r²SCAN gives Cr at the Cu(111)/β-Si3N4(0001) coincidence interface (one solute atom per 0.50 nm², with Si3N4 strained -0.3% and -0.3% to fit a 9:1 surface-cell match at 0° rotation) (remark: not checked against measurements; an idealized interface, with no sites tried inside the Si3N4) an E_seg at the most favorable segregation site, relative to a substitutional site in bulk Cu (negative if bound) of -0.60 eV.
r²SCAN gives an O atom (bonded to 3 Ga; 3.98 Å from the defect) at an O vacancy holding one H (charge +1; as H on metal; the missing O was bonded to 3 Ga; nearest metals Ga at 1.7 Å, Ga at 2.0 Å, Ga at 2.0 Å, Ga at 2.9 Å and Ga at 3.1 Å) in amorphous Ga2O3 (remark: such values missed their lab check; a learned potential made the glass) an oxygen-17 quadrupolar coupling C_Q of 7.42 MHz and an electric-field-gradient (EFG) asymmetry η of 0.39.
HSE gives V_O defect in amorphous In-Ga-Zn oxide, In/Ga/Zn = 1/3/6 (averaged across sites, EF at the CBM, relative to half the O2 energy) (remark: a learned potential made the glass; not checked against measurements; some of its traps are shallow in r2SCAN, and may ionise in a larger cell) a formation energy at charge 0 of 3.66 eV.
TASK predicts that D022 Al3V (Strukturbericht D0_22) (remark: not checked against measurements) has a ballistic conductance per unit area across the (001) plane of 0.0934 ×10¹⁵ S/m², a ballistic conductance per unit area across the (100) plane of 0.0733 ×10¹⁵ S/m², a ballistic conductance per unit area across the (110) plane of 0.0712 ×10¹⁵ S/m², a ballistic conductance per unit area across the (101) plane of 0.0797 ×10¹⁵ S/m², a ballistic conductance per unit area across the (111) plane of 0.0757 ×10¹⁵ S/m² and an average Sharvin conductance per unit area over all plane orientations of 0.0822 ×10¹⁵ S/m².
r2SCAN molecular dynamics predicts that one impact of a neutral 50 eV Ar atom on fluorinated monoclinic HfO2(-111) surface with 18.3 F atoms per nm² (incident along the normal, aimed at a point 0.1 Å from the middle of the widest gap between the top atoms, on a line that passes 1.73 Å from F 1.0 Å above the top and 1.85 Å from F 0.3 Å above the top, slab at 0 K, depths below the host's highest atom, negative above it) (remark: one trajectory, not a mean) has a slab kinetic energy at 25.2 fs of 13.76 eV, a slab kinetic energy at 31.8 fs of 19.76 eV, a slab kinetic energy at 38.7 fs of 21.34 eV, a slab kinetic energy at 46.1 fs of 23.28 eV, a slab kinetic energy at 61.5 fs of 16.71 eV and a slab kinetic energy at 69.3 fs of 16.06 eV.
transition-state theory on HSE06-D3(BJ)//r2SCAN+rVV10 predicts that MoO2Cl2 adsorbed on a full inhibitor layer of bis(dimethylamino)dimethylsilane (bound by SiMe2(NMe2)2 + 2 H* → SiC4H13N* + C2H7N; 2.0 per nm²) on amorphous WO3 with an OH density of 4.1 nm⁻², as a model of native W oxide (in-plane cell area 1.46 nm²) (remark: not checked against measurements; one patch of a glass that a learned potential made; other bonds change too; with estimated vibrations) has an Arrhenius Ea for molecular desorption at 400 °C of 0.87 eV, a log10(k_des/s⁻¹) for molecular desorption at 250 °C of 9.3, a log10(k_des/s⁻¹) for molecular desorption at 400 °C of 11.2 and a log10(k_des/s⁻¹) for molecular desorption at 550 °C of 12.4.
r²SCAN gives a free-standing wire, 0.73 nm across and running along [10-10], of hexagonal TaN (No. 187) (20 atoms per unit cell, composition Ta10N10, T = 300 K, transport along the wire axis) (remark: not checked against measurements; magnetic here, unlike the bulk, perhaps spuriously) a Sharvin conductance at a Fermi-level offset of -0.2 eV of 1.39 G₀, a Sharvin conductance at a Fermi-level offset of -0.1 eV of 0.664 G₀, a Sharvin conductance at a Fermi-level offset of +0.1 eV of 0.422 G₀ and a Sharvin conductance at a Fermi-level offset of +0.2 eV of 0.606 G₀.
B2GP-PLYP-D3(BJ)//ωB97X-D3(BJ) gives fragmentation of a free MgH molecule into Mg⁺ + H⁻ by inelastic electron scattering (remark: not checked against measurements) a thermochemical onset at 0 K of 8.26 eV.
r2SCAN+rVV10 gives monoclinic (P21/c) HfO2 with Y on 6.25% of the cation sites, Si on 3.12% of the cation sites and compensating vacancies on 1.56% of the O sites (stress-free, one quasi-random Hf29Y2SiO63 cell) a monoclinic cell angle of 99.3 ° and a cell volume divided by the number of cation sites of 34.67 Å³.
RPBE on r2SCAN geometries predicts that the recoil ejection of Al from the surface of pristine Al(111) (kick along the outward normal to the Al atom, which has 9 Al-Al bonds to the surface and is outermost, 0.83 nm² cell at 0 K) (remark: the same calculation in r2SCAN missed its lab check on differences between elements' cohesive energies) has a neutral Al removal energy at frozen geometry of 3.64 eV.
PBEsol on r2SCAN+rVV10 geometries predicts that Sn-substituted perovskite BaTiO3 (4 Sn on Ti sites per 8 formula units) (Cc (No. 9), one stress-free SQS cell, pseudocubic setting with a ≤ b ≤ c) (remark: not checked against measurements) has an average Born effective charge of Ba along the a axis of 2.79 e, an average Born effective charge of Ba along the b axis of 2.79 e, a mean Ba Born charge Z* parallel to the c axis of 2.79 e, an average Born effective charge of Ti along the a axis of 5.84 e, an average Born effective charge of Ti along the b axis of 5.72 e and a mean Ti Born charge Z* parallel to the c axis of 5.72 e.
GGA-PBEsol gives wurtzite AlN with P on 8.33% of the anion sites (stress-free, Al48P4N44 cell) (remark: the same calculation in r2SCAN+rVV10 missed its lab check) a square of the thickness-mode electromechanical coupling factor kt of 7.0 %.
r2SCAN+rVV10 gives a neutral Sn atom on Si's site in clean Si(001)-(2×1) with a top layer of Ge (in-plane supercell area 2.36 nm²) an average Sn–host bond length for Sn in the second atomic layer of 2.61 angstrom, a mean length of the Sn atom's bonds to the host (in the third atomic layer (between the dimer rows)) of 2.55 Å, a mean length of the Sn atom's bonds to the host (in the third atomic layer (under a dimer row)) of 2.77 Å, a mean length of the Sn atom's bonds to the host (in the fourth atomic layer (between the dimer rows)) of 2.55 Å, a mean length of the Sn atom's bonds to the host (in the fourth atomic layer (under a dimer row)) of 2.54 Å and a mean distance from tin in the sixth atomic layer to its bonded host neighbours of 2.53 angstrom.
r2SCAN+rVV10 predicts that an O atom (in C2F3O2; bonded to C, and to Ir of the surface; one of 2 alike) of reacted CF3COOH (split into C2F3O2 (on Ir) and H (on O)) on O-covered Ir(111) (0.25 ML, fcc sites, 2×2) (coverage 0.98 × 10¹⁴ cm⁻²) (remark: other products may be lower) has a d_O-C of 1.25 angstrom, a r(O_ads–Ir_surf) of 2.11 angstrom and a height along the surface normal, measured from the adsorbate-free slab's topmost heavy atom of 0.9 angstrom.
harmonic transition-state theory on RPBE//rev-vdW-DF2 gives the reaction Mo((CH3)3CN)2(N(CH3)2)2* → Mo((CH3)3CN)2(N(CH3)2)* + N(CH3)2* on Mo(110) precovered with 9.1 H per nm² (slab cell with a surface area of 1.75 nm²) (remark: may be too fast, as any rise to the separated fragments isn't counted; the reactant is unbound in this method, so this means little) a log10 of the forward rate constant in s⁻¹ at 200 °C of 6.5, a log10 of the forward rate constant in s⁻¹ at 300 °C of 7.7 and a log10 of the forward rate constant in s⁻¹ at 400 °C of 8.5.
transition-state theory on optB88-vdW//r2SCAN+rVV10 predicts that the reaction Mo(CO)6 → Mo(CO)5* + CO* at a full inhibitor layer of ethanethiol (bound by EtSH → C2H5S* + ½ H2; 6.1 per nm²) on pristine W(110) (A = 1.48 nm², P = 10 Pa) (remark: not checked against measurements; the inhibitors move aside, over an unknown barrier; with estimated vibrations) has an Arrhenius activation energy of the reaction from the adsorbed state at 250 °C of 2.60 eV, a common logarithm of the forward reaction rate coefficient (per second, from the adsorbed state) at 250 °C of -15.1, a log10 of the back-reaction rate constant in s⁻¹ at 250 °C of -7.5 and a log10 of the reaction probability at 250 °C of -28.3.
optB86b-vdW on r2SCAN geometries gives Ge diffusion by exchange with a vacancy in cubic RuAl (No. 221) (at an Al lattice site with a paired Al vacancy, rich limits bounded by the pure elements or by spontaneously forming vacancies, no competing compounds included) (remark: the same calculation in r2SCAN missed its lab check; a structure wasn't relaxed in its final electronic state; an upper bound; the vacancy wasn't relaxed in its final electronic state; diffusion in real samples may be far faster) a diffusion activation energy at the equilibrium vacancy concentration under Ru-rich conditions of 5.33 eV and a diffusion activation energy at the equilibrium vacancy concentration under Al-rich conditions of 6.58 eV.
scalar-relativistic MP2 predicts that a two-atom system of uncharged Fe and Se in free space (lowest-energy state found, separate α and β spatial orbitals) (remark: unlike r2SCAN's) has a 2M_S at R = 0.4 Å of 0.00, a 2M_S at R = 0.7 Å of 0.00, a 2M_S at R = 1.1 Å of 0.00, a 2M_S at R = 1.2 Å of 0.00, a 2M_S at R = 1.3 Å of 0.00 and a 2M_S at R = 1.4 Å of 0.00.
HSE06-D3(BJ)//r2SCAN+rVV10 gives the reaction [C4H9O3P]H* + Ru(EtCp)2 → [C4H9O3P]Ru(EtCp)* + EtCpH (Ru(EtCp)2 = bis(ethylcyclopentadienyl)ruthenium) at a full inhibitor layer of butylphosphonic acid (bound by BuPO3H2 + H* → PC4H10O3* + H2; 5.1 per nm²) on dimerized Si(100)-(2×1) surface saturated with one H atom per dimer atom (in-plane cell area 1.18 nm²) (remark: not checked against measurements; from a constrained structure, not a true saddle) an ETS − E(separated reactants) of 6.60 eV and an activation barrier from the adsorbed state of 7.21 eV.
rev-vdW-DF2 predicts that the AbC/AcB structure of antiparallel (AP) bilayer HfSe2 (sites labeled bottom to top, uppercase for anions, carriers induced equally by top and bottom gates, Fermi-Dirac occupations at 300 K, frozen geometry) (remark: not checked against measurements) has a carrier fraction in layer 1 (counted from the bottom) at 3×10¹³ cm⁻² hole doping of 0.57, a carrier fraction in layer 2 (counted from the bottom) at 3×10¹³ cm⁻² hole doping of 0.43, a carrier fraction in layer 1 (counted from the bottom) at 1×10¹³ cm⁻² hole doping of 0.66, a carrier fraction in layer 2 (counted from the bottom) at 1×10¹³ cm⁻² hole doping of 0.34, a carrier fraction in layer 1 (counted from the bottom) at 0.3×10¹³ cm⁻² hole doping of 0.74 and a carrier fraction in layer 2 (counted from the bottom) at 0.3×10¹³ cm⁻² hole doping of 0.26.
PBE0-D3(BJ)//ωB97X-D3(BJ) predicts that the metathesis reaction MoO2Cl2 + AlH(CH3)2 → MoH(O)2Cl + Al(CH3)2Cl in the gas phase (remark: not checked against measurements) has a ΔH of reaction at 298 K of -41.6 kJ mol⁻¹.
r2SCAN+rVV10 predicts that a gain peak (mostly the antisymmetric deformation of CH3 bonded to O) in the infrared difference spectrum (after less before, reacting groups only, field normal to the surface, 20 cm-1 line width) of the step O-H* + Hf(MeCp)2Me(OMe) → O-Hf(MeCp)2(OMe)* + CH4 on α-cristobalite SiO2(101) surface with 4.9 single silanol groups per nm² (1.6 nm² per periodic cell) (remark: such values missed their lab check in r2SCAN+rVV10; the product may have lower forms) has a ν̃_harm of 1491 cm-1.
r²SCAN predicts that an O atom (of a hydroxyl; neighbours Zn at 2.02 Å (which has 4 O), In at 2.09 Å (5 O); H at 0.982 Å; 0.98 Å from the defect) at interstitial H (charge -1; as a hydroxyl; nearest metals Zn at 2.4 Å, In at 2.6 Å, In at 2.6 Å, In at 2.9 Å and Zn at 3.2 Å) in amorphous InGaZnO4 of low density (4.75 g/cm³) (remark: not checked against measurements; a learned potential made the glass; it may ionize in a larger cell; metals trap two of the electrons, and in HSE06 such forms are almost never as stable as charge +1; without the cell's charged background, about 0.2 eV higher per unit of positive charge; with the core hole its sign may differ) has an O 1s binding energy shift without final-state effects, relative to the O average in the defect-free film of 0.54 eV and an O 1s binding energy shift without final-state effects, relative to the same atom in the absence of the defect of 0.49 eV.
HSE gives the Zn vacancy complexed with a Sn substitutional on Zn in ZnO (charge +2, spin 1, about Cs symmetry, nucleus: Zn with 4 O at 1.94 to 2.02 Å, 2.02 Å from the atom with the most spin, mean of 2 alike) (remark: the isotropic part lacks core polarization) an isotropic hyperfine coupling constant of ⁶⁷Zn of -8.64 MHz and a ⁶⁷Zn anisotropic hyperfine constant b (A∥ = a + 2b) of 1.03 MHz.
r²SCAN predicts that a Zn atom (bonded to 4 O; 3.35 Å from the defect) at an O vacancy holding two H (charge +2; as one H on metal and a hydroxyl; the missing O was bonded to 1 In and 2 Ga; nearest metals Ga at 2.0 Å, In at 2.0 Å, Ga at 2.5 Å, Zn at 3.5 Å and Ga at 3.5 Å) in amorphous In-Ga-Zn-O (In:Ga:Zn = 2:3:1) (remark: not checked against measurements; a learned potential made the glass; without the cell's charged background, about 0.2 eV higher per unit of positive charge; with the core hole its sign may differ) has a Zn 1s binding energy shift without final-state effects, relative to the Zn average in the defect-free film of -0.06 eV and a Zn 1s binding energy shift without final-state effects, relative to the same atom in the absence of the defect of 0.02 eV.
PBE0-D3(BJ) gives gaseous [Sr(NEtMe)2]2 a shortest centre–ligand Sr–N bond length of 2.334 angstrom, a longest Sr-N bond length, centre to ligand of 2.738 angstrom, an intrinsic atomic orbital charge on the central Sr of 1.80 e, a Q_Bader of the central Sr of 1.54 e and a central atom–central atom distance of 3.259 angstrom.
rev-vdW-DF2 predicts that Ti(N(CH3)2)2N adsorbed on N/Ti-terminated TiN(100) (remark: this method missed its lab check) has a formation energy taking Ti(s), CH4(g), NH3(g) and H2(g) as the reference states of 0.71 eV.
rev-vdW-DF2 predicts that Si in place of one Rh atom 1.2 Å below the Rh(110) surface has a height of the silicon atom over the uppermost atoms of the pristine surface of -1.20 angstrom, an off-site relaxation distance of silicon of 0.00 angstrom, a d_min(Si–Rh) of 2.50 angstrom, a Bader charge of the silicon atom of 0.81 e and a greatest distance moved by a host atom of 0.13 angstrom.
r²SCAN predicts that a vacancy of O in HfZrO4 (Pc) (on the O site with 2 Hf + 1 Zr neighbours at a mean 2.11 Å, net spin 0 μB at charge +2 and 1 μB at charge +1) (remark: such barriers missed their lab check, and real ones can be far lower) has a Marcus barrier for electron capture in charge state +2 of 0.04 eV.
LC-ωPBE-D3(BJ)/SMD//B3LYP-D4 predicts that the aqueous oxidation of the Ge-Ge bond of Ge(GeH3)3-GeH3 (a cluster model of germanium) by H2O2 (3 further explicit waters, etchant at 1 mol/L, one-step oxidation) (remark: this method missed its lab check; B3LYP-D4 and ωB97M-V disagree, so the saddle may be misplaced; ωB97M-V's barriers for Ge and SiGe are far above those from measured etch rates) has a ΔG‡ at 25 °C (maximum rise in G from the reactants or any prior minimum) of 210.9 kJ mol⁻¹ and a log₁₀(k_TST/s⁻¹) per bond (25 °C, [etchant] = 1 M) of -24.1.
transition-state theory on rev-vdW-DF2//r2SCAN+rVV10 predicts that the reaction Ru(EtCp)(dmpd) → C14H19Ru* + H* (by C-H scission; Ru(EtCp)(dmpd) = (2,4-dimethylpentadienyl)(ethylcyclopentadienyl)ruthenium) on pristine Cu(111) (A = 0.88 nm², P = 10 Pa) (remark: this method missed its lab check on sticking probabilities; crowded by its periodic images) has an Arrhenius activation energy of the reaction from the adsorbed state at 250 °C of 1.08 eV, a common logarithm of the forward reaction rate coefficient (per second, from the adsorbed state) at 250 °C of 2.2, a log10 of the back-reaction rate constant in s⁻¹ at 250 °C of 5.9 and a log10 of the reaction probability at 250 °C of -7.0.
B2GP-PLYP-D3(BJ)//ωB97X-D3(BJ) predicts that the gas-phase dissociative electron attachment e⁻ + SiH3(SMe) → SiH3⁻ + SMe (remark: not checked against measurements) has a thermochemical onset at 0 K of 2.28 eV.